{"formula": "orthorhombic TaMoW₂B₂ (tantalum molybdenum tungsten boride)", "sg": "Cmmm", "xc": "BEEF-vdW", "density of states N(E) averaged over approximately EF ± 0.4 eV [states/eV per atom]": 0.438}
{"formula": "ε-TaN", "sg": "P6̄2m", "xc": "r2SCAN meta-GGA", "density of states N(E) averaged over approximately EF ± 0.4 eV [states/eV per atom]": 0.097}
{"formula": "monoclinic intermetallic FePd₃", "sg": "C2/m", "case": "Ag(Pd) (site 3 of 3), 1 in 24", "xc": "DFT (PBEsol)", "remark": "doubtful: it relaxed to a cell whose proportions differ from the given one's by over 8%", "density of states N(E) averaged over approximately EF ± 0.4 eV [states/eV per atom]": 0.871, "spin polarisation near the Fermi level [%]": -41.21, "total spin moment per cell [Bohr magnetons]": 32.94, "highest spin moment of any atom [Bohr magnetons]": 3.301}
{"formula": "tetragonal SnSi₄CGe₄", "sg": "I4̄m2", "case": "neutral V(Si) (next to 4 Ge), 50-atom cell", "xc": "vdW-DF2", "density of states N(E) averaged over approximately EF ± 0.4 eV [states/eV per atom]": 0.147}
{"formula": "Zr3Ti3GeSi2", "sg": "P31m", "case": "neutral Ti vacancy, 27-atom cell", "xc": "r2SCAN meta-GGA", "density of states N(E) averaged over approximately EF ± 0.4 eV [states/eV per atom]": 0.787}
{"formula": "hexagonal LaPdP (lanthanum palladium phosphide)", "sg": "P6₃/mmc", "case": "Zn(Pd), 1 in 8", "xc": "r2SCAN meta-GGA", "remark": "doubtful", "density of states N(E) averaged over approximately EF ± 0.4 eV [states/eV per atom]": 0.469}
{"formula": "hexagonal Zr₅Ge₃N", "sg": "P6₃/mcm", "xc": "SG4", "density of states N(E) averaged over approximately EF ± 0.4 eV [states/eV per atom]": 0.467}
{"formula": "hexagonal Hf₄AlC₂Sb", "sg": "P6̄m2", "case": "Ge(Sb), 1 in 4", "xc": "DFT (PBEsol)", "density of states N(E) averaged over approximately EF ± 0.4 eV [states/eV per atom]": 0.362}